Computed values

Within r²SCAN, recoil-free γ-ray resonance absorption by gold-197 in Ag<sub>2</sub>Au<sub>2</sub>Sb (space group P4/mbm) is found to have a quadrupole splitting (QS) at the Au site of 0.62 mm/s, a main component V<sub>zz</sub> of the EFG tensor at Au of 5.60 ×10²¹ V/m² and a η<sub>Q</sub>(Au) of 0.48.
Valence-band holes in LuAlO<sub>3</sub> (space group Imma) was studied in HSE06 + spin-orbit coupling, where its max. power factor/τ (T = 300 K) equals 11 ×10¹⁰ W/(m K² s), its max. power factor/τ (T = 600 K) equals 30 ×10¹⁰ W/(m K² s) and its max. power factor/τ (T = 900 K) equals 46 ×10¹⁰ W/(m K² s).
Fe<sub>6</sub>Ni<sub>5</sub>Rh (space group Cmmm) was studied in r2SCAN + spin-orbit coupling, where its orbital moment μ<sub>L</sub> of Rh for spins parallel to the c axis equals 0.037 μ_B and its orbital magnetic moment of rhodium with spins along the a axis equals 0.036 μ_B.
LaMg<sub>8</sub>Ir<sub>4</sub> (space group I4/mmm) was studied in r²SCAN, where its main component V<sub>zz</sub> of the EFG tensor at Ir equals -41.4 ×10²¹ V/m² and its η<sub>Q</sub>(Ir) equals 0.08.
KNbS<sub>2</sub> (space group P6<sub>3</sub>/mmc) was studied in r2SCAN + spin-orbit coupling (remark: The undoped crystal's own electrons and holes change the coefficient by 10 μV/K or more up to 10¹⁸ per cm³ at 900 K, and the second set's often at heavier doping and lower temperature too. Those values hang on the gap, and on giving electrons and holes the same relaxation time. r2SCAN usually makes a gap too narrow. HSE06 gives these bands a gap of 1.29 eV), where its intrinsic Seebeck coefficient along the c axis at 600 K equals 159 μV/K.
VMnRu<sub>2</sub> (space group P4/mmm) was studied in r2SCAN + spin-orbit coupling, where its orbital moment μ<sub>L</sub> of Mn for spins parallel to the c axis equals 0.025 μ_B and its orbital magnetic moment of manganese with spins along the a axis equals 0.028 μ_B.
ZnInON (space group Pmc2<sub>1</sub>) was studied in HSE06 + spin-orbit coupling, where its Seebeck coefficient along a at zero doping and T = 600 K equals -312 μV/K, its Seebeck coefficient along a at zero doping and T = 900 K equals -200 μV/K, its intrinsic b-axis thermopower at 600 K equals -887 μV/K, its intrinsic b-axis thermopower at 900 K equals -581 μV/K, its intrinsic Seebeck coefficient along the c axis at 600 K equals -848 μV/K and its intrinsic Seebeck coefficient along the c axis at 900 K equals -570 μV/K.
A titanium-on-hafnium antisite defect in ordered Hf<sub>0.75</sub>Ti<sub>0.25</sub>O<sub>2</sub> (space group I-42m) (site 4d at 0 0.5 0.25, in the growth that favours it most) was studied in r2SCAN with HSE06 band edges (remark: further charges may be stable), where its defect formation energy with E<sub>F</sub> halfway between the VBM and CBM equals 0.09 eV.
Within G₀W₀@r2SCAN, plus r2SCAN's shift by spin-orbit coupling, wurtz-stannite Cu<sub>2</sub>ZnSiS<sub>4</sub> (on the r2SCAN structure) is found to have a calculated energy gap of 2.76 eV. In experiments on Cu2ZnSiS4 (Pmn21), the band gap is 3.25 eV (orthorhombic, wurtzite-derived).
Within r²SCAN, BaSrAuGe<sub>3</sub> (space group Fmmm) is found to have a main component V<sub>zz</sub> of the EFG tensor at Au of 30.5 ×10²¹ V/m², a η<sub>Q</sub>(Au) of 0.16, a magnitude of the Au quadrupole coupling constant of 403 MHz and a maximum gold nuclear quadrupole resonance (NQR) frequency of 203 MHz.
VFePt<sub>3</sub> (space group C2/c) was studied in r2SCAN + spin-orbit coupling, where its orbital magnetic moment of iron with spins along the b axis equals 0.071 μ_B, its μ<sub>orb</sub> of V (spins ∥ [1 0 0.79]) equals -0.031 μ_B and its μ<sub>orb</sub> of Fe (spins ∥ [1 0 0.79]) equals 0.067 μ_B.
Sulfur incorporated on the fluorine sublattice in C<sub>17</sub>H<sub>10</sub>AgF<sub>5</sub>N<sub>4</sub>O<sub>2</sub> (space group P-1) (site 2i at 0.39 0.67 0.2) was studied in r2SCAN+rVV10 with HSE06 band edges, where its transition level ε(+/0) measured from the VBM equals 0.32 eV.
Recoil-free γ-ray resonance absorption by gold-197 in RbAuSe (space group Cmcm) was studied in r2SCAN+rVV10, where its quadrupole splitting (QS) at the Au site equals -5.17 mm/s, its main component V<sub>zz</sub> of the EFG tensor at Au equals -48.7 ×10²¹ V/m² and its η<sub>Q</sub>(Au) equals 0.11.
Within r²SCAN, Pd<sub>3</sub>PtCu (space group P2<sub>1</sub>/m) is found to have a main component V<sub>zz</sub> of the EFG tensor at Pt of 2.68 ×10²¹ V/m² and a η<sub>Q</sub>(Pt) of 0.70.
Within r2SCAN with HSE06 band edges, Mg on In's site in InVO4 (space group Cmcm) (in the growth that favours it most) is found to have a defect formation energy with E<sub>F</sub> halfway between the VBM and CBM of 0.76 eV.
Nickel incorporated on the niobium sublattice in foordite SnNb<sub>2</sub>O<sub>6</sub> (in the growth that favours it most) was studied in r2SCAN with HSE06 band edges, where its E<sub>f</sub>(q = -1, E<sub>F</sub> = E<sub>VBM</sub>) equals 5.38 eV, its E<sub>f</sub>(q = -2, E<sub>F</sub> = E<sub>VBM</sub>) equals 5.45 eV and its E<sub>f</sub>(q = -3, E<sub>F</sub> = E<sub>VBM</sub>) equals 5.75 eV.
Ni(CO<sub>3</sub>)(O<sub>2</sub>) (space group P1) was studied in r2SCAN+U+rVV10 shifted to the HSE06 gap, where its static refractive index n(0) equals 1.73, its electronic dielectric constant equals 3.01, its real part of the complex refractive index at 589 nm equals 1.78, its zero-frequency electronic birefringence Δn(0) equals 0.305, its Δn(589 nm) equals 0.344 and its Abbe coefficient equals 17.
Within r²SCAN, La<sub>2</sub>RhGa<sub>10</sub> (space group I4/mmm) is found to have a bulk-to-shear modulus ratio of 2.93.
a tetragonal HgCdTe<sub>2</sub>(001) [zincblende (100)]/chalcopyrite ZnSnSb<sub>2</sub>(100) junction was studied in r2SCAN+rVV10, where its work of interfacial separation equals 0.91 J/m^2 and its minimum distance across the interface d<sub>min</sub> equals 2.64 Å.
Within r2SCAN + spin-orbit coupling, Rb<sub>2</sub>MnSe<sub>3</sub> (space group Cmcm) is found to have a magnetocrystalline anisotropy constant of 0.0048 MJ/m³ and a MCA energy of 0.0055 meV per magnetic atom.
Within r2SCAN + spin-orbit coupling, Ni<sub>3</sub>IrCu<sub>2</sub> (space group Fddd) is found to have an orbital moment μ<sub>L</sub> of Ir for spins parallel to the c axis of 0.126 μ_B and an orbital magnetic moment of iridium with spins along the b axis of 0.124 μ_B.
Within r2SCAN + spin-orbit coupling, Co<sub>4</sub>Si (space group I4/m) is found to have an orbital moment μ<sub>L</sub> of Si for spins parallel to the c axis of -0.002 μ_B and an orbital magnetic moment of silicon with spins along the a axis of -0.003 μ_B.
Within r²SCAN, amorphous Ti<sub>x</sub>Hf<sub>1−x</sub>O<sub>2</sub> (x = 0.7)/Ge (remark: a learned potential made the glass; this method failed its lab check) is found to have an insulator mass density ρ of 4.977 g/cm3 and a gate dielectric optical permittivity ε<sub>opt</sub> of 4.516.
EuCu<sub>2</sub>Sn<sub>2</sub> (space group C2/m) was studied in r2SCAN+U, where its mean Eu spin moment together with the spin it induces in its surroundings equals 7.14 μ_B.